Simulation summary

| Formula | Symmetry | Theory | Computed band gap [eV] |
|---|---|---|---|
| Ag2KSbS4 | I-42m | HSE06 | 1.41 |
| ZnSiAsP | Cc | HSE06 | 1.83 |